Calculated properties

LC-ωPBE-D3(BJ)/SMD//B3LYP-D4 run on aqueous cleavage of the Si-N bond of SiF2-NH in the ring SiF2NH(SiH2NH)2 (a cluster model of silicon nitride) by water, microsolvated by 3 additional waters, in pure water, associative channel (remark: this method missed its lab check) finished: free energy of the pre-reaction complex with respect to the isolated reactants at 25 °C = 26.0 kJ/mol, Gibbs free energy of the first transition state (Si-O bond formation) relative to the separated reactants at 25 °C = 54.5 kJ/mol, G(first intermediate, adduct) − G(separated reactants) at 25 °C = 42.8 kJ/mol, Gibbs free energy of the second transition state (H transfer) relative to the separated reactants at 25 °C = 54.2 kJ/mol, relative free energy at 25 °C of the adduct formed as the second intermediate, with the sum of the isolated reactants set to zero = 22.8 kJ/mol, free energy of the third transition state (2 hydrogen transfers) relative to the isolated reactants at 25 °C = 49.2 kJ/mol
DLPNO-CCSD(T)/CBS//B3LYP-D4 plus ωB97M-V/SMD solvation run on aqueous cleavage of the Si-Si bond of SiH3-SiH3 (a cluster model of silicon) by acid hydrolysis with H3O⁺, 3 additional explicit water molecules, 1 M etchant, direct pathway without adduct formation (remark: this method missed its lab check; probably too high, as the hydronium must stay beside the bond) finished: free energy of the pre-reaction complex with respect to the isolated reactants at 25 °C = 34.9 kJ/mol, Gibbs free energy of the transition state (Si–O formation, Si–Si cleavage and 2 H transfers) relative to the separated reactants at 25 °C = 184.8 kJ/mol, ΔG(separated reactants → product complex) at 25 °C = -25.7 kJ/mol